Simulation summary

When the Tl2CdGeSe4(001) surface in I-42m (13.4 Å thin film) is calculated with r2SCAN meta-GGA (remark: doubtful), the work function Φ is 5.44 eV.
We ran AM05 on Sn substituting for Ga (site 2 of 2) in GaAl3As4 in P3m1 (25% Sn) (remark: doubtful) and found that its total spin moment ms of the cell is 0.195 μ_B and its maximum site-projected spin moment is 0.033 μ_B.
When a neutral vacant tin site (Vac_{Sn}) in Ba4PbSn3O12 in Im-3m (40-atom cell, μi = μi(pure element)) is calculated with DFT (PBEsol), the formation energy E_f is 10.73 eV.
We ran HSE06 hybrid DFT on La2Pd3ZnGe4 in C222 and found that its electronic DOS in a window of about ±0.4 eV centered on the Fermi energy is 0.330 states/eV per atom.
We ran HISS on the Zr3Ga5(100) surface in Cmcm (8.8 Å thin film) (remark: doubtful: it includes the strain energy of another functional's geometry) and found that its E_surf is 2.20 J/m2.
We ran r2SCAN+rVV10 on Zr2TaSiC4 in P3m1 and found that its E_form is -0.17 eV atom⁻¹.
When the AgAl7(11-20) surface in R-3m (5.7 Å thin film) is calculated with r2SCAN meta-GGA, the E_surf is 0.99 J/m2.
We ran SCAN on substitutional tungsten on the zirconium site (W_{Zr}) in ZrTiPd in P4/nmm (site fraction 1/8) (remark: doubtful: it includes the strain energy of another functional's geometry) and found that its substitution energy E_sub is 1.54 eV.
We ran MACE-MPA-0 (machine-learned potential) on CdZn4O5 in I-4 and found that its K0 is 118 GPa.
When V8Mo4Cr in C2/m is calculated with DFT (PBEsol), the calculated band gap is 0.00 eV.
When the Ba2CaBiO6(11-20) surface in R-3 (12.3 Å thin film) is calculated with HISS, the calculated band gap is 0.00 eV.
We ran HSE06 hybrid DFT on SrMgInAl2 in Imm2 and found that its electronic DOS in a window of about ±0.4 eV centered on the Fermi energy is 0.219 states/eV per atom.